DD-r²SCAN gives Ca on Al's site next to Mg on Al's site in wurtzite AlN (P63mc) (in its lowest form at each charge) (remark: the spin is unsure; its two charges lie on unlike sites or axes; not checked against measurements) a trap level E_t − E_v (1+/0) of 0.90 eV, a dε(+1/0)/dP, referenced to the VBM of -1 meV/GPa and a pressure dependence of the (+1/0) level depth below E_C, d(E_C − E_T)/dP of 44 meV/GPa. RPBE//rev-vdW-DF2 gives CH3CHNCH3 adsorbed on Al/Cu-terminated θ-CuAl2(101) (remark: the same calculation in rev-vdW-DF2 missed its lab check) an adsorption energy ΔE_ads (exothermic negative) of -0.28 eV and a reaction energy to form it from the gases CH₄, NH₃ and H₂ of 3.53 eV.